- monoclinic Al2LiNaS4 (Pc): r²SCANh calculated smallest direct gap 5.29 eV, ρ 2.05 g/cm³, decomposition energy (negative if stable) 15 meV per atom
- tetragonal MnW2B2 (P4/mbm): DFT-PBE net magnetic moment μ 0.0 Bohr magnetons per atom
- tetragonal CuNa2KO2 (I4mm): DFT-PBE ρ 2.84 g/cm³, decomposition energy (negative if stable) -4 meV per atom, cohesive energy of the solid 3.24 eV/atom
- quadruple perovskite Co4Cu3YO12: DFT-r2SCAN net magnetic moment μ 0.0 Bohr magnetons per atom
- Ca3La8Ni8 (R-3m): DFT-r2SCAN net magnetic moment μ 0.0 Bohr magnetons per atom
- monoclinic Ge2RuI6 (P2/m): DFT-HSE06 calculated band gap 1.1 eV
- rhombohedral SrCs4Cl6 (R-3c): r²SCAN+rVV10 net magnetic moment μ 0.0 Bohr magnetons per atom
- double perovskite OsFeCa2O6 (P2_1/c): DFT-PBE ρ 6.04 g/cm³, decomposition energy (negative if stable) -15 meV per atom, cohesive energy of the solid 5.53 eV/atom